Ag2ZrF6 (space group No. 162)
functional: SevenNet-l3i5 (machine-learned potential)
formation energy from the elements: -2.56 eV per atom

SrCd2TeO6 (space group No. 148)
functional: hybrid DFT (HSE06)
computed band gap: 3.31 eV

MgZn3Si4As8 (space group No. 1)
functional: DFT (PBEsol)
atomic volume: 21.8 Å³/atom

Ta5Cu (space group No. 65)
functional: r2SCAN+SOC
DOS within ~0.2 eV of EF: 1.058 states/eV per atom

NaAgPbCdCl6 (space group No. 146)
functional: PBEsol+D3(BJ)
remark: doubtful: it includes the strain energy of another functional's geometry
formation energy from the elements: -1.17 eV per atom

InAl4PAs4 (space group No. 160), +2% biaxial strain in the (0001) plane
functional: PET-OMat-S+D3(BJ) (machine-learned potential)
strain energy Es: 8.415 meV per atom
avg. in-plane stress (+ = tension): 2.821 GPa

TiAl3-type VPd3, +3% shear strain between [100] and [001]
functional: DFT (r2SCAN)
DOS within ~0.2 eV of EF: 0.815 states/eV per atom
average band velocity magnitude at EF: 3.329 10⁵ m/s
spin polarization around the Fermi energy: 42.13 %
maximum atom-resolved spin moment: 1.462 Bohr magnetons
strain energy Es: 4.656 meV per atom
tangential stress: 3.422 GPa

MgLuScIn (space group No. 216), on the lattice of MgLaScIn
functional: DFT (PBEsol)
λ: 0.228
300 K electron mean free path: 6.453 nm

rocksalt strontium monoxide, +1% uniaxial strain along [110]
functional: hybrid DFT (HSE06)
computed band gap: 4.75 eV
measured: unstrained SrO (Fm-3m): band gap 5.8 eV

pseudocubic Si3P4 (space group No. 215)
functional: PBE0-1/3
computed band gap: 2.18 eV

RbLiCdO2 (space group P3m1)
functional: DFT (r2SCAN)
ρ_calc: 5.071 g/cc
average nearest-neighbour interatomic distance: 2.277 Å
a-axis lattice constant: 3.538 Å
unit-cell edge length c: 7.153 Å
average nearest-neighbor distance at the 9-coordinate Rb site: 2.958 Å

Sc3InYN5 (space group No. 160)
functional: DFT (PBEsol)
remark: without LO-TO splitting
maximum zone-center phonon frequency (no LO-TO splitting): 617 1/cm

r-boron nitride, -1% biaxial strain in the (0001) plane
functional: r2SCAN+rVV10
strain energy Es: 6.625 meV per atom
avg. in-plane stress (+ = tension): -11.98 GPa

BaAuZn2Si (space group No. 107)
functional: hybrid DFT (HSE06)
lowest ω_opt(Γ) (< 0 if imaginary): 85.04 1/cm

TiCuZnAl (space group No. 216)
functional: SevenNet-l3i5 (machine-learned potential)
remark: without LO-TO splitting
maximum zone-center phonon frequency (no LO-TO splitting): 264 1/cm

Sn2O (space group No. 164)
functional: hybrid DFT (HSE06)
DOS within ~0.2 eV of EF: 0.365 states/eV per atom
average band velocity magnitude at EF: 10.45 10⁵ m/s